We ran PBEsol+D3(BJ) on Zn on the Al site (Zn_{Al}) (next to 1 As, 1 Ga and 2 P) in ordered Ga0.625Al0.375P0.625As0.375 (space group P1) (1-in-6 replacement) and found that its calculated widest gap near the Fermi level is 0.235 eV and its calculated gap between filled and empty levels is 0.000 eV.
When Cl substituting for O (next to 2 Al, 1 Fe and 1 Mg) in MgFeAlO4 (space group Imma) (1 in 16) is calculated with HSE06 (remark: doubtful: the run may have ended in a false, metastable or unconverged electronic or spin state), the calculated widest gap near the Fermi level is 1.692 eV and the calculated gap between filled and empty levels is 0.194 eV.
When a neutral Ga-site vacancy (V_{Ga}) (next to 3 P and 1 Sb) in ordered In0.2Ga0.8P0.8Sb0.2 (space group Imm2) (cell size N_atoms = 30) is calculated with LDA, the calculated widest gap near the Fermi level is 0.210 eV and the calculated gap between filled and empty levels is 0.000 eV.
When Si6CGe5 (space group C222) is calculated with mBEEF, the calculated widest gap near the Fermi level is 0.535 eV and the calculated gap between filled and empty levels is 0.535 eV.
We ran MN12-SX on a neutral Se interstitial (Se_{i}) in Se (space group P212121) (cell size N_atoms = 32) and found that its calculated widest gap near the Fermi level is 2.056 eV and its calculated gap between filled and empty levels is 2.056 eV. When undoped Se (gray, helical chains, P3121) is measured, the band gap is 1.84 eV.
We ran N12-SX on Sc3In2GaN6 (space group Amm2) and found that its calculated widest gap near the Fermi level is 1.865 eV and its calculated gap between filled and empty levels is 1.865 eV.
When 2H-ScCuO2 (space group P63/mmc) is calculated with WC, the calculated widest gap near the Fermi level is 2.415 eV and the calculated gap between filled and empty levels is 2.415 eV. Experiment gives ScCuO2 (phase not stated) an optical gap of 3.3 eV.
When a neutral Te interstitial (Te_{i}) in KCuTe (space group P63/mmc) (cell size N_atoms = 24) is calculated with r²SCAN+D3(BJ)-ATM, the calculated widest gap near the Fermi level is 0.332 eV and the calculated gap between filled and empty levels is 0.251 eV.
We ran PBEsol on La on the Sr site (La_{Sr}) in SrO2 (space group Cmcm) (1-in-12 replacement) (remark: doubtful) and found that its calculated widest gap near the Fermi level is 1.698 eV.
When ordered In0.375Ga0.25Al0.375P (space group Cm) is calculated with r2SCAN, the calculated widest gap near the Fermi level is 1.716 eV and the calculated gap between filled and empty levels is 1.716 eV.
When BaSb2Al2O7 (space group R32) is calculated with HSE03, the calculated widest gap near the Fermi level is 4.205 eV and the calculated gap between filled and empty levels is 4.205 eV.
When ordered Mg0.25Cd0.75Te (space group Pm) is calculated with r2SCAN, the calculated widest gap near the Fermi level is 1.577 eV and the calculated gap between filled and empty levels is 1.577 eV.